Simulation summary

fluorinated wz-ZnO(10-10), 11.9 F nm⁻², ligand transfer F* + SiCl3(CH3) → Cl* + SiFCl2(CH3), which hands Cl to a top Zn atom (originally bonded to 4 F and 1 O), 1.34 nm² slab cell | r2SCAN+rVV10 (remark: the surface is metastable, as it has a lower form) | Cl-Zn separation at the saddle point (bond formed in the reaction) 2.39 Å | Si-F separation at the saddle point (bond formed in the reaction) 1.78 Å | Si-Cl separation at the saddle point (bond broken in the reaction) 2.40 Å | F-Zn separation at the saddle point (bond broken in the reaction) 2.24 Å | ν_imag of the transition state (lower bound) 53 cm-1